DFT (r2SCAN) run on Cu3S3SeV (R3m) (remark: signs depend on the cell's orientation) finished: lattice contribution to the linear electro-optic coefficient r13 = -0.02 pm/V, lattice contribution to the linear electro-optic coefficient r51 = -0.18 pm/V, lattice contribution to the linear electro-optic coefficient r33 = 0.22 pm/V, lattice contribution to the linear electro-optic coefficient r22 = -0.13 pm/V
r²SCAN+rVV10 run on Hf3Te2 (I4/mmm) finished: average phonon frequency of the Hf atoms = 117 1/cm, average phonon frequency of the Te atoms = 123 1/cm
r²SCAN+U run on BaF5Mn (P2_12_12_1) finished: net magnetization = 0.57 μB/atom
HSE06 + SOC run on S3SnSr2 (Immm), n-type carriers finished: Seebeck coefficient α for a doping density of 1e+18/cm³ at room temperature = -521 μV K⁻¹, Seebeck coefficient α for a doping density of 1e+19/cm³ at room temperature = -326 μV K⁻¹, Seebeck coefficient α for a doping density of 1e+20/cm³ at room temperature = -147 μV K⁻¹, Seebeck coefficient α for a doping density of 1e+21/cm³ at room temperature = -44 μV K⁻¹